DFT results

[HSE06] ZnAl4As4Se (11-20) (R3m, rhombohedral), 8.0-Å-thick slab: average distance from each atom to its closest neighbor = 2.414 Å, slab thickness between the outermost nuclei = 6.533 Å, shortest interatomic contact = 2.354 Å
[HSE06] BeZn4Se3Te2 (100) (Imm2, orthorhombic), 6.1-Å-thick slab: average distance from each atom to its closest neighbor = 2.414 Å, slab thickness between the outermost nuclei = 4.676 Å, shortest interatomic contact = 2.171 Å
[r²SCAN] Rh5In6 intermetallic (Immm, orthorhombic), (001) surface plane, 6.8-Å-thick slab: average distance from each atom to its closest neighbor = 2.705 Å, slab thickness between the outermost nuclei = 4.807 Å, shortest interatomic contact = 2.647 Å
[r²SCAN] FeCu8 intermetallic (I4/mmm, tetragonal), (001) surface plane, 5.3-Å-thick slab (remark: not the ground state): average distance from each atom to its closest neighbor = 2.503 Å, slab thickness between the outermost nuclei = 3.675 Å, shortest interatomic contact = 2.489 Å
[r²SCAN] TiMo2 intermetallic (I4/mmm, tetragonal), (110) surface plane, 6.6-Å-thick slab: average distance from each atom to its closest neighbor = 2.637 Å, slab thickness between the outermost nuclei = 4.319 Å, shortest interatomic contact = 2.594 Å
[PBEsol] LaNi2SnP, (100) film, about 11 Å thick (on the ordered crystal's own axes), with Ce for the outermost La: average distance from each atom to its closest neighbor = 2.473 Å, thickness excluding van der Waals radii = 8.939 Å, distance from a substituent to the closest unsubstituted atom of the slab = 2.846 Å
[r²SCAN] Ti2Ni3Cu3 intermetallic (R32, rhombohedral), (10-10) surface plane, 5.9-Å-thick slab: average distance from each atom to its closest neighbor = 2.386 Å, slab thickness between the outermost nuclei = 4.249 Å, shortest interatomic contact = 2.298 Å
[r²SCAN] Au5Ag6Zn intermetallic (Immm, orthorhombic), (001) surface plane, 18.1-Å-thick slab: average distance from each atom to its closest neighbor = 2.823 Å, slab thickness between the outermost nuclei = 16.26 Å, shortest interatomic contact = 2.704 Å
[r²SCAN] ordered Hg0.4Zn0.6S0.4Te0.6 (010) (Imm2, orthorhombic), 6.4-Å-thick slab: average distance from each atom to its closest neighbor = 2.507 Å, slab thickness between the outermost nuclei = 5.023 Å, shortest interatomic contact = 2.290 Å
[HSE06] ordered Mg0.5Zn0.5Se (100) (Pna21, orthorhombic), 10.6-Å-thick slab: average distance from each atom to its closest neighbor = 2.445 Å, slab thickness between the outermost nuclei = 8.796 Å, shortest interatomic contact = 2.334 Å
[r²SCAN] La4RhIn intermetallic (C2/c, monoclinic), (001) surface plane, 5.6-Å-thick slab: average distance from each atom to its closest neighbor = 2.790 Å, slab thickness between the outermost nuclei = 4.171 Å, shortest interatomic contact = 2.535 Å
[r²SCAN] Zr3RhGa5 intermetallic (P-62m, hexagonal), (10-10) surface plane, 5.7-Å-thick slab: average distance from each atom to its closest neighbor = 2.610 Å, slab thickness between the outermost nuclei = 4.428 Å, shortest interatomic contact = 2.572 Å